Computed values

* low-density a-InGaZnO4 model with ρ = 4.75 g·cm⁻³, O atom (bonded to 1 In and 2 Ga; 2.78 Å from the defect) at an O vacancy holding one H (charge +1; as H on metal; the missing O was bonded to 2 Ga and 1 Zn; nearest metals Ga at 1.7 Å, Ga at 1.9 Å, Zn at 2.3 Å, Ga at 3.6 Å and In at 3.8 Å): LAK on r2SCAN geometries (remark: such values missed their lab check; a learned potential made the glass) nuclear quadrupole coupling constant C_Q of ¹⁷O 5.20 MHz